Q: What does DFT (PBE) give for ordered ZnSe$_{0.5}$Te$_{0.5}$ (P-6m2)?
A: The average volume per atom is 21.9 Å³/atom.

Task: estimate the DFT (PBEsol) result for NbTiGe$_2$ (Amm2) ((100) biaxial strain, ε = +1.5%).
Answer: average volume per atom 16.5 Å³/atom

Task: estimate the DFT (PBEsol) result for Ba2LaNbO6 (C2/m) (-2% biaxial strain in the (100) plane).
Answer: length of lattice vector a 10.46 Å, lattice constant b 5.933 Å, c 6.022 Å, theoretical density 6.438 g/cm^3, mean nearest-neighbor separation 2.154 Å and distance from lanthanum to the closest atom in its first coordination shell 2.316 Å

Task: estimate the GW (G0W0 from LDA) result for tetragonal PbTiO3 (P4mm) (-1% biaxial strain in the (001) plane).
Answer: calculated bandgap 3.55 eV

Task: estimate the DFT-LDA result for SiGe (P-6m2).
Answer: lowest zone-centre optic mode frequency (negative when imaginary) 54.41 cm-1

Q: What does MACE-MPA-0+D3(BJ) (machine-learned potential) give for AlGa$_5$As$_6$ (Cm)?
A: The lowest zone-centre optic mode frequency (negative when imaginary) is 64.27 cm-1.

Task: estimate the PET-OMat-S (machine-learned potential) result for K3Au3Sb2 (R-3m) (+1.5% uniaxial strain along [0001], other dimensions held).
Answer: lowest zone-centre optic mode frequency (negative when imaginary) 23.58 cm-1

In experiments on unstrained SnS2 (CdI2 type, P-3m1), the smallest direct gap is 2.88 eV (single crystal, forbidden direct transitions, optical absorption).
Q: What does PBEsol+D3 give for 2H-SnS2 (P-3m1) (+2% uniaxial strain along [1-100], other dimensions held)?
A: The calculated minimum direct band gap is 1.198 eV.